Calculated properties

PBE0-D3(BJ)//ωB97X-D3(BJ) gives the gas-phase dissociation InH2(SiMe3) → InH(SiMe3) + H (remark: not checked against measurements) a 0 K bond dissociation energy of 2.83 eV.

B2GP-PLYP-D3(BJ)//ωB97X-D3(BJ) gives the gas-phase dissociation MnBr(CO)4 → Mn(CO)4 + Br (remark: not checked against measurements; a ground state's spin is unsure; spin-contaminated) a 0 K bond dissociation energy of 3.49 eV.

CCSD(T)//ωB97X-D3(BJ) gives the gas-phase dissociation SiF3(OEt) → SiF2(OEt) + F (remark: not checked against measurements) a 0 K bond dissociation energy of 7.11 eV.

r2SCAN-D4//ωB97X-D3(BJ) gives the unimolecular decomposition of AsHBr2(g) to AsBr2(g) and H(g) (remark: not checked against measurements) a 0 K bond dissociation energy of 2.64 eV.

CCSD(T)//ωB97X-D3(BJ) predicts that the unimolecular decomposition of AsOCl2(g) to AsCl2(g) and O(g) (remark: not checked against measurements) has a 0 K bond dissociation energy of 3.31 eV.

ωB97M-V//ωB97X-D3(BJ) predicts that the gas-phase dissociation AsF2Br → AsF2 + Br (remark: not checked against measurements) has a 0 K bond dissociation energy of 2.77 eV.

r2SCAN-D4//ωB97X-D3(BJ) predicts that the gas-phase dissociation TiF4(NCMe) → TiF3(NCMe) + F (NCMe: acetonitrile) (remark: not checked against measurements) has a 0 K bond dissociation energy of 5.70 eV.

CCSD(T)//ωB97X-D3(BJ) gives the gas-phase dissociation SiH3(CH2tBu) → SiH3 + CH2tBu (remark: not checked against measurements) a 0 K bond dissociation energy of 3.62 eV.